First-principles data

Q: What does HSE03 give for Ni₄PtZr (F4̄3m)?
A: The lowest zone-center optical phonon frequency (negative if imaginary) is 124.3 cm^-1.

Task: estimate the r²SCAN result for Bi₃Al₂Ga₃Sb₂ (C2).
Answer: lowest zone-center optical phonon frequency (negative if imaginary) 54.41 cm^-1

Q: What does DFT-LDA give for CuKCl₂ (R3̄m) (under biaxial strain of +2% in the (0001) plane)?
A: The lowest zone-center optical phonon frequency (negative if imaginary) is 94.11 cm^-1, the average electronic part of the relative permittivity is 2.454, the directionally averaged long-wavelength refractive index is 1.567 and the linear birefringence (e-ray index minus o-ray index) is 0.159.

Task: estimate the GGA-PBEsol result for ZnAg₂SiTe₄ (I4̄).
Answer: lowest zone-center optical phonon frequency (negative if imaginary) 28.72 cm^-1

Task: estimate the HSE12s result for Zn₄CdS₃Te₂ (R3m).
Answer: lowest zone-center optical phonon frequency (negative if imaginary) 30.05 cm^-1

Task: estimate the GGA-PBEsol result for CaRuGa2 (P4/mmm).
Answer: lowest zone-center optical phonon frequency (negative if imaginary) 143.9 cm^-1, phonon-limited basal-plane resistivity at room temperature 34.04 μΩ·cm, phonon-limited resistivity along the c axis at room temperature 31.32 μΩ·cm, electron-phonon coupling strength λ 0.442 and electronic mean free path ℓ at room temperature 5.958 nm

Task: estimate the GGA-PBEsol result for PtCuTi (P6₃/mmc).
Answer: lowest zone-center optical phonon frequency (negative if imaginary) -115.0 cm^-1

Q: What does GGA-PBEsol give for La2O2Se (I4/mmm) (-1% biaxial strain in the (001) plane)?
A: The lowest zone-center optical phonon frequency (negative if imaginary) is 82.33 cm^-1, the Tr(κL)/3 at room temperature is 10.72 W/mK, the lattice thermal conductivity κ⊥ (normal to c) at room temperature is 13.34 W/mK, the κL,c(300 K) is 5.494 W/mK and the isotopically pure lattice thermal conductivity κ_pure at room temperature, averaged over x, y and z is 10.94 W/mK.

Q: What does GGA-PBEsol give for Ti4MoWC4 (Pm)?
A: The lowest zone-center optical phonon frequency (negative if imaginary) is 131.8 cm^-1.

Q: What does GGA-PBEsol give for Ga₂In₂PSb₃ (P3m1) (uniaxially strained by +1.6% along [0001])?
A: The lowest zone-center optical phonon frequency (negative if imaginary) is 27.65 cm^-1.

Task: estimate the PET-OMat-S (machine-learned potential) result for Sr4Ir4TlCdSi2 (I4mm).
Answer: lowest zone-center optical phonon frequency (negative if imaginary) 32.01 cm^-1

Task: estimate the HSE result for Sc₂MnO (R3m).
Answer: lowest zone-center optical phonon frequency (negative if imaginary) 121.3 cm^-1

Task: estimate the PET-OMat-S (machine-learned potential) result for In₈NP₇ (P4̄m2).
Answer: lowest zone-center optical phonon frequency (negative if imaginary) 59.91 cm^-1, Tr(κL)/3 at room temperature 31.89 W/mK, lattice thermal conductivity κ⊥ (normal to c) at room temperature 31.90 W/mK, κL,c(300 K) 31.87 W/mK and isotopically pure lattice thermal conductivity κ_pure at room temperature, averaged over x, y and z 32.06 W/mK

Q: What does GGA-PBEsol give for LaPdMnGe2 (I-4m2)?
A: The lowest zone-center optical phonon frequency (negative if imaginary) is 75.22 cm^-1.

Task: estimate the GGA-PBEsol result for GaCuHf₂ (Fm3̄m).
Answer: lowest zone-center optical phonon frequency (negative if imaginary) 107.4 cm^-1, electron-phonon coupling strength λ 0.201 and electronic mean free path ℓ at room temperature 7.906 nm

Task: estimate the HSE result for LaScPt2 (Amm2) (on the lattice of LaYPt2).
Answer: lowest zone-center optical phonon frequency (negative if imaginary) 36.81 cm^-1